Calculated properties

orthorhombic TiGeSi₂O₈ (No. 71) by PBEsol (remark: without LO-TO splitting) => highest-frequency Γ mode without LO–TO splitting 880 cm⁻¹
L12 Mn₃Ge (No. 221) by HSEsol (remark: doubtful; without LO-TO splitting) => highest-frequency Γ mode without LO–TO splitting 231 cm⁻¹